Computed values

Task: estimate the DFT-r2SCAN result for cubic PdCu [#221] (under [111] uniaxial tensile stress) (remark: past the first instability in r2SCAN).
Answer: shortest Cu-Pd distance (among the unstrained crystal's neighbours, at the highest stress) 2.54 Å, longest Cu-Pd distance (among the unstrained crystal's neighbours, at the highest stress) 3.10 Å, shortest Cu-Cu distance (among the unstrained crystal's neighbours, at the highest stress) 3.1 Å, longest Cu-Cu distance (among the unstrained crystal's neighbours, at the highest stress) 3.10 Å, shortest Pd-Pd distance (among the unstrained crystal's neighbours, at the highest stress) 3.1 Å and longest Pd-Pd distance (among the unstrained crystal's neighbours, at the highest stress) 3.10 Å